DFT results

r2SCAN predicts that MoTiZn₂N₄ (space group P6₃/mmc) has a formation energy of -0.58 eV/atom. r2SCAN+rVV10 gives TiYLaO₅ (space group P2₁/c) a formation energy of -3.75 eV/atom. r2SCAN gives Mg3Mn2N4 (space group C2/m) a formation energy of -0.81 eV/atom. r2SCAN+rVV10 predicts that Cu₃VP₂ (space group R3̄m) has a formation energy of -0.19 eV/atom.